ScSnSe₃ (Cmc2₁) / r²SCAN + SOC (remark: The undoped crystal's own electrons and holes change the coefficient by 10 μV/K or more up to 10²¹ per cm³ at 300 K, up to 10²¹ at 600 K and up to 10²¹ at 900 K, and the second set's often at heavier doping and lower temperature too. Those values, of which some even have their sign reversed, hang on the overlap, and on giving electrons and holes the same relaxation time. r2SCAN can close a real gap. HSE06 gives these bands no gap) / intrinsic electrical conductivity in the c direction divided by the relaxation time at 300 K: 250 ×10¹⁸ per Ω m s / intrinsic electrical conductivity in the c direction divided by the relaxation time at 600 K: 250 ×10¹⁸ per Ω m s / intrinsic electrical conductivity in the c direction divided by the relaxation time at 900 K: 250 ×10¹⁸ per Ω m s
MgPTe₃ (C2/m) / r²SCAN + SOC (remark: The undoped crystal's own electrons and holes change the coefficient by 10 μV/K or more up to 10¹⁸ per cm³ at 900 K, and the second set's often at heavier doping and lower temperature too. Those values hang on the gap, and on giving electrons and holes the same relaxation time. r2SCAN usually makes a gap too narrow. HSE06 gives these bands a gap of 1.44 eV) / intrinsic conductivity per unit relaxation time (σ/τ) at T = 600 K: 0.00036 ×10¹⁸ per Ω m s / intrinsic conductivity per unit relaxation time (σ/τ) at T = 900 K: 0.019 ×10¹⁸ per Ω m s
Hg₃TeSe₂ (Cc) / HSE06 + SOC / ratio of electrical conductivity to relaxation time along the highest-conductivity axis at 300 K without doping: 0.68 ×10¹⁸ per Ω m s / ratio of electrical conductivity to relaxation time along the highest-conductivity axis at 600 K without doping: 1.8 ×10¹⁸ per Ω m s / ratio of electrical conductivity to relaxation time along the highest-conductivity axis at 900 K without doping: 3.1 ×10¹⁸ per Ω m s / undoped electrical conductivity over relaxation time along the second principal axis at 300 K: 0.57 ×10¹⁸ per Ω m s / undoped electrical conductivity over relaxation time along the second principal axis at 600 K: 1.6 ×10¹⁸ per Ω m s / undoped electrical conductivity over relaxation time along the second principal axis at 900 K: 2.8 ×10¹⁸ per Ω m s
In2SiS3 (P-1) / r²SCAN + SOC / intrinsic conductivity per unit relaxation time (σ/τ) at T = 900 K: 0.0010 ×10¹⁸ per Ω m s